Simulation summary

With optB88-vdW, we obtain for the neutral palladium vacancy in tetragonal Ag<sub>2</sub>PdSc<sub>3</sub> [P4/mmm] (supercell size: 24 atoms) a near-Fermi-level density of states (DOS, window half-width ≈ 0.4 eV) of 1.007 states/eV per atom.